DFT results

DFT-r2SCAN predicts that PbSn2GeTe4 [Cm, No. 8] (temperature: 600, carriers: electrons, doping: 19) has an AMSET n-type PF_best/PF_worst at 600 K and the optimal doping for the best axis of 1.4, a peak n-type ZT at 600 K with an assumed lattice thermal conductivity of 1.01, a deformation potential constant E_1 for electrons of 3.4 eV and an ε_∞ (AMSET input) of 34.4.

DFT-r2SCAN gives Au3AsS3 [R3c, No. 161] (temperature: 600, carriers: electrons, doping: 19) an AMSET n-type PF_best/PF_worst at 600 K and the optimal doping for the best axis of 1.1, a peak n-type ZT at 600 K with an assumed lattice thermal conductivity of 1.71, a deformation potential constant E_1 for electrons of 0.7 eV and an ε_∞ (AMSET input) of 9.3.